hybrid DFT (HSE06) gives the C–Nb complex (C(O)–Nb(Zr)) in monoclinic ZrO2 (P21/c) (lowest-energy configuration for each charge state) (remark: the supercell may bias an open shell's anisotropy; not checked against measurements) a gradient of formation energy against tensile biaxial strain, (001) plane, charge -2, p-type limit (EF at VBM) of -130 meV/% and a strain derivative of the defect formation energy under uniaxial tension along [100], charge state -2, Fermi level at the VBM of -99 meV/%. hybrid DFT (HSE06) predicts that Hf on Al's site next to Mg on Al's site in α-Al2O3 (R-3c) (in its lowest form at each charge) (remark: the supercell may bias an open shell's anisotropy; not checked against measurements) has a gradient of formation energy against tensile biaxial strain, (001) plane, charge -1, p-type limit (EF at VBM) of -603 meV/% and a strain derivative of the defect formation energy under uniaxial tension along [100], charge state -1, Fermi level at the VBM of -211 meV/%. hybrid DFT (HSE06) predicts that Hf-site Nb (Nb(Hf)) in monoclinic HfO2 (lowest-energy configuration for each charge state) (remark: the supercell may bias an open shell's anisotropy; not checked against measurements) has a gradient of formation energy against tensile biaxial strain, (001) plane, charge -1, p-type limit (EF at VBM) of -60 meV/% and a strain derivative of the defect formation energy under uniaxial tension along [100], charge state -1, Fermi level at the VBM of -55 meV/%. hybrid DFT (HSE06) predicts that the Fe–Li complex (Fe(Ga)–Li(Ga)) in β-Ga2O3 (lowest-energy configuration for each charge state) (remark: the supercell may bias an open shell's anisotropy; not checked against measurements) has a formation energy sensitivity to equibiaxial tensile strain in the (001) plane for the defect with charge 0, ∂E_form/∂ε of 23 meV/% and a strain coefficient of the formation energy for uniaxial stress along [100], tension positive, charge state q = 0 of 28 meV/%.